DFT results

We ran r²SCAN+U on RbK6Mo3O13 in P-1 and found that its theoretical band gap is 2.0 eV. When SrSnAs2 in C2/c is calculated with r²SCAN+rVV10, the theoretical band gap is 0.9 eV. We ran HSEsol on Cs12Ag6Bi5AuCl36 in C2/m and found that its theoretical band gap is 0.9 eV. We ran r2SCAN on PbMg8Hf7F48 in Fm-3m and found that its theoretical band gap is 4.8 eV. When MnCo3Si6 in P-3m1 is calculated with r2SCAN, the theoretical band gap is 0.0 eV. We ran HSEsol on Cs20BiAs3S16F8 in Cm and found that its theoretical band gap is 2.8 eV. We ran HSE06 on CaPb2MgO6 in Pmn21 and found that its theoretical band gap is 1.7 eV. We ran DD-RSH-CAM with spin-orbit coupling on Li4Al3Sb2Te2I3 in I-4m2 and found that its theoretical band gap is 2.4 eV.